Computed values

crystal & space group & system & theory & result \\
\hline
LiBSiO4 & I-4 & - & GGA-PBEsol & theoretical widest band gap in the vicinity of the Fermi level 6.462 eV; theoretical occupied-unoccupied gap 6.462 eV \\
HfSiO$_4$ (110) & #216 & 5.8 Å film & GGA-PBE & electron affinity 4.4 eV \\